## CoFe₂Se₄ [Pban, orthorhombic]
r2SCAN results
density ρ: 4.71 g/cc
cohesive energy (E_coh): 3.81 eV per atom

## Rb4Cu2Sb3Te8 [P-3m1]
r2SCAN results
density ρ: 5.22 g/cc
energy above the convex hull of competing phases: 36 meV/atom
cohesive energy (E_coh): 2.70 eV per atom
DOS(E_F): 0.23 per eV per atom

## V4C2N [Pnma]
r2SCAN results
density ρ: 5.85 g/cc
energy above the convex hull of competing phases: 100 meV/atom
cohesive energy (E_coh): 6.28 eV per atom
DOS(E_F): 0.47 per eV per atom

## CeGdSc₂O₆ [Pmc2₁, orthorhombic]
r²SCAN+U results
density ρ: 6.25 g/cc
energy above the convex hull of competing phases: 3 meV/atom

## LuMn6GaGe5 [P-6m2]
r2SCAN results
density ρ: 8.24 g/cc
energy above the convex hull of competing phases: 17 meV/atom
cohesive energy (E_coh): 3.82 eV per atom
DOS(E_F): 0.38 per eV per atom

## K₂CoO₃ [C2/m, monoclinic]
r²SCAN+U results
density ρ: 2.90 g/cc
energy above the convex hull of competing phases: 32 meV/atom

## TlLaHf₂S₆ [C2/m, monoclinic]
r2SCAN results
density ρ: 4.99 g/cc
cohesive energy (E_coh): 5.40 eV per atom

## U₂Pt₂AuSi [Cmcm, orthorhombic]
PBE results
density ρ: 16.23 g/cc
energy above the convex hull of competing phases: 142 meV/atom
cohesive energy (E_coh): 5.69 eV per atom
DOS(E_F): 1.69 per eV per atom

## Na₁₁Ni₄Te₃O₁₉ [P1, triclinic]
r²SCAN+U results
density ρ: 4.57 g/cc
energy above the convex hull of competing phases: 31 meV/atom

## NaAs₂O₃Cl [R3m, rhombohedral]
r²SCAN+rVV10 results
density ρ: 3.56 g/cc
energy above the convex hull of competing phases: 50 meV/atom
cohesive energy (E_coh): 3.94 eV per atom

## CaB₆ [Pm-3m, cubic]
PBE results
density ρ: 2.44 g/cc
energy above the convex hull of competing phases: -127 meV/atom
cohesive energy (E_coh): 6.04 eV per atom
DOS(E_F): 0.02 per eV per atom
expt.: density = 2.44 g/cm³ (X-ray density)

## V₂MoB₆ [P6/mmm, hexagonal]
PBE results
density ρ: 5.94 g/cc
energy above the convex hull of competing phases: 53 meV/atom
cohesive energy (E_coh): 6.66 eV per atom
DOS(E_F): 0.42 per eV per atom

## Ba₂SbBSe₅ [C2/m, monoclinic]
r²SCAN+rVV10 results
density ρ: 4.77 g/cc
energy above the convex hull of competing phases: 27 meV/atom
cohesive energy (E_coh): 4.23 eV per atom

## LiBeN [P2₁/c, monoclinic]
r2SCAN results
density ρ: 2.02 g/cc
energy above the convex hull of competing phases: 110 meV/atom
cohesive energy (E_coh): 4.28 eV per atom

## FeVO₃ [R-3, rhombohedral]
r2SCAN results
density ρ: 5.16 g/cc
energy above the convex hull of competing phases: 0 meV/atom
cohesive energy (E_coh): 5.76 eV per atom
DOS(E_F): 0.21 per eV per atom

## UB [C2/m, monoclinic]
r2SCAN results
density ρ: 15.63 g/cc
cohesive energy (E_coh): 6.21 eV per atom
DOS(E_F): 1.094 per eV per atom

## MnS2O7 [C2]
r²SCAN+rVV10 results
density ρ: 3.03 g/cc
cohesive energy (E_coh): 4.52 eV per atom

## Ta₂RuB₂ [I4/mmm, tetragonal]
r2SCAN results
density ρ: 12.32 g/cc
energy above the convex hull of competing phases: 771 meV/atom
cohesive energy (E_coh): 6.91 eV per atom
DOS(E_F): 0.59 per eV per atom

## AgSbO3 [C2/m]
r2SCAN results
density ρ: 6.52 g/cc
cohesive energy (E_coh): 3.93 eV per atom

## BaPd(OH)4 [I4cm]
r²SCAN+rVV10 results
density ρ: 4.50 g/cc
energy above the convex hull of competing phases: 48 meV/atom
cohesive energy (E_coh): 4.14 eV per atom

## U₂ScRh₅B₂ [P4/mbm, tetragonal]
r2SCAN results
density ρ: 11.50 g/cc
energy above the convex hull of competing phases: 126 meV/atom
cohesive energy (E_coh): 6.11 eV per atom
DOS(E_F): 0.89 per eV per atom

## ScTiPb [I4/mmm, tetragonal]
PBE results
density ρ: 7.33 g/cc
energy above the convex hull of competing phases: 32 meV/atom
cohesive energy (E_coh): 4.37 eV per atom
DOS(E_F): 1.05 per eV per atom

## VOsP [Pnma, orthorhombic], non-spin-polarized
r2SCAN results
density ρ: 11.45 g/cc
cohesive energy (E_coh): 5.94 eV per atom
DOS(E_F): 0.493 per eV per atom

## LiVTe₂O₉ [P-1, triclinic]
r²SCAN+U results
density ρ: 4.61 g/cc